Computed values

Task: estimate the hybrid DFT (HSE06) result for a V_N–H complex near the Si(001)/Si2N2O interface (0.2 Å into the Si from interface 1) (remark: one site in one model; the defect moves or rebonds away from this site; includes a wider rearrangement of the stack; not checked against measurements).
Answer: hydrogen binding energy relative to the interstitial 4.5 Å inside amorphous Si2N2O, with the Fermi level at the silicon valence band maximum (positive if bound) -1.16 eV, Eb,H (positive if bound) w.r.t. interstitial H 4.5 Å into amorphous Si2N2O at mid-gap EF of Si -0.04 eV and H binding energy (positive if bound) relative to interstitial H 4.5 Å into amorphous Si2N2O, Fermi level at the CBM of Si 0.25 eV